Simulation summary

Calculations on the reaction MoH2Cp2(g) + 2 SiH4(g) → MoSi2(s) + 10/3 CH3CCH(g) + 10/3 H2(g) with RPBE//rev-vdW-DF2 (remark: this method missed its lab check, putting depositions too far uphill) yield an electronic reaction energy ΔEr of 2.04 eV, a Gibbs free energy change at 200 °C for gaseous reactants and products each at 1 bar of -0.76 eV, a Gibbs free energy change at 300 °C for gaseous reactants and products each at 1 bar of -1.33 eV and a Gibbs free energy change at 400 °C for gaseous reactants and products each at 1 bar of -1.90 eV. With r2SCAN+rVV10//rev-vdW-DF2, we obtain for the overall reaction TiF4(g) + 16/3 SiH4(g) -> TiSi2(s) + 1/3 SiHF3(g) + 3 SiH3F(g) + 6 H2(g) (remark: this method missed its lab check, putting depositions too far uphill) an electronic reaction energy ΔEr of -0.94 eV, a Gibbs free energy change at 200 °C for gaseous reactants and products each at 1 bar of -2.52 eV, a Gibbs free energy change at 300 °C for gaseous reactants and products each at 1 bar of -2.82 eV and a Gibbs free energy change at 400 °C for gaseous reactants and products each at 1 bar of -3.15 eV. Calculations on the reaction Ru(Me-amd)2(CO)2(g) → Ru(s) + 2 CH3CHNCH3(g) + CH2NH(g) + HCN(g) + 2 CO(g) (Me-amd: N,N'-dimethylacetamidinate) with r2SCAN+rVV10//rev-vdW-DF2 (remark: this method missed its lab check, putting depositions too far uphill) yield an electronic reaction energy ΔEr of 5.30 eV, a Gibbs free energy change at 200 °C for gaseous reactants and products each at 1 bar of 1.22 eV, a Gibbs free energy change at 300 °C for gaseous reactants and products each at 1 bar of 0.47 eV and a Gibbs free energy change at 400 °C for gaseous reactants and products each at 1 bar of -0.28 eV. Calculations on the reaction Cu(P(CH3)3)(acac)(g) + Al(CH3)3(g) → Cu(s) + Al(acac)(CH3)2(g) + P(CH3)3(g) + CH3(g) (acac: acetylacetonate) with RPBE//rev-vdW-DF2 (remark: this method missed its lab check, putting depositions too far uphill) yield an electronic reaction energy ΔEr of -0.33 eV, a Gibbs free energy change at 200 °C for gaseous reactants and products each at 1 bar of -0.93 eV, a Gibbs free energy change at 300 °C for gaseous reactants and products each at 1 bar of -1.03 eV and a Gibbs free energy change at 400 °C for gaseous reactants and products each at 1 bar of -1.13 eV. Calculations on the reaction of gaseous HfBr4 with 2 SiH4(g) to give solid HfSi2, 2 H2(g) and 4 HBr(g) with rev-vdW-DF2 (remark: this method missed its lab check, putting depositions too far uphill) yield an electronic reaction energy ΔEr of 3.39 eV, a Gibbs free energy change at 200 °C for gaseous reactants and products each at 1 bar of 1.64 eV, a Gibbs free energy change at 300 °C for gaseous reactants and products each at 1 bar of 1.31 eV and a Gibbs free energy change at 400 °C for gaseous reactants and products each at 1 bar of 0.97 eV. Calculations on the reaction 5 ScCp3(g) + 3 SiCl4(g) + 27/2 H2(g) → Sc5Si3(s) + 15 CpH(g) + 12 HCl(g) with rev-vdW-DF2 (remark: this method missed its lab check, putting depositions too far uphill) yield an electronic reaction energy ΔEr of 19.02 eV, a Gibbs free energy change at 200 °C for gaseous reactants and products each at 1 bar of 13.72 eV, a Gibbs free energy change at 300 °C for gaseous reactants and products each at 1 bar of 12.47 eV and a Gibbs free energy change at 400 °C for gaseous reactants and products each at 1 bar of 11.31 eV. With rev-vdW-DF2, we obtain for the reaction Mo(C6H6)2(g) + NH3(g) → MoN(s) + 6 C2H2(g) + 3/2 H2(g) (remark: this method missed its lab check, putting depositions too far uphill) an electronic reaction energy ΔEr of 12.53 eV, a Gibbs free energy change at 200 °C for gaseous reactants and products each at 1 bar of 7.30 eV, a Gibbs free energy change at 300 °C for gaseous reactants and products each at 1 bar of 6.38 eV and a Gibbs free energy change at 400 °C for gaseous reactants and products each at 1 bar of 5.46 eV. Calculations on the reaction Ti(CH3)2Cp2(g) + 4 SiH2I2(g) → TiSi(s) + SiI4(g) + 6 C2H4(g) + 2 SiI2(g) with RPBE//rev-vdW-DF2 (remark: this method missed its lab check, putting depositions too far uphill) yield an electronic reaction energy ΔEr of 2.26 eV, a Gibbs free energy change at 200 °C for gaseous reactants and products each at 1 bar of -0.53 eV, a Gibbs free energy change at 300 °C for gaseous reactants and products each at 1 bar of -1.16 eV and a Gibbs free energy change at 400 °C for gaseous reactants and products each at 1 bar of -1.78 eV. Calculations on the reaction MoCp2Cl2(g) + 5/4 (CH3)2NNH2(g) → Mo(s) + 7/4 CpH(g) + 5/4 CH3NCH2(g) + 5/4 HCN(g) + 2 HCl(g) with rev-vdW-DF2 (remark: this method missed its lab check, putting depositions too far uphill) yield an electronic reaction energy ΔEr of 3.36 eV, a Gibbs free energy change at 200 °C for gaseous reactants and products each at 1 bar of -0.28 eV, a Gibbs free energy change at 300 °C for gaseous reactants and products each at 1 bar of -0.93 eV and a Gibbs free energy change at 400 °C for gaseous reactants and products each at 1 bar of -1.57 eV. With r2SCAN+rVV10//rev-vdW-DF2, we obtain for ScI3(g) + 5/6 Si3H8(g) → ScSi(s) + 3/2 SiI2(g) + 10/3 H2(g) (remark: this method missed its lab check, putting depositions too far uphill) an electronic reaction energy ΔEr of 2.46 eV, a Gibbs free energy change at 200 °C for gaseous reactants and products each at 1 bar of 0.79 eV, a Gibbs free energy change at 300 °C for gaseous reactants and products each at 1 bar of 0.48 eV and a Gibbs free energy change at 400 °C for gaseous reactants and products each at 1 bar of 0.17 eV. With RPBE//rev-vdW-DF2, we obtain for the reaction 3 Al(C2H5)3(g) + Ni(CH2CHCH2)2(g) → NiAl(s) + 2 Al(CH2CHCH2)(C2H5)2(g) + 5 C2H4(g) + 5/2 H2(g) (remark: this method missed its lab check, putting depositions too far uphill) an electronic reaction energy ΔEr of 2.11 eV, a Gibbs free energy change at 200 °C for gaseous reactants and products each at 1 bar of -1.85 eV, a Gibbs free energy change at 300 °C for gaseous reactants and products each at 1 bar of -2.55 eV and a Gibbs free energy change at 400 °C for gaseous reactants and products each at 1 bar of -3.23 eV. With r2SCAN+rVV10//rev-vdW-DF2, we obtain for the reaction W((CH3)3CN)2(N(CH3)2)2(g) + 5 chd(g) → W(s) + 5 cyclo[CH2CH2CH2CH2CHCH](g) + 2 CH3C(CH2)CH3(g) + 4 HCN(g) (chd: 1,3-cyclohexadiene) (remark: this method missed its lab check, putting depositions too far uphill) an electronic reaction energy ΔEr of 2.71 eV, a Gibbs free energy change at 200 °C for gaseous reactants and products each at 1 bar of -1.16 eV, a Gibbs free energy change at 300 °C for gaseous reactants and products each at 1 bar of -1.90 eV and a Gibbs free energy change at 400 °C for gaseous reactants and products each at 1 bar of -2.63 eV.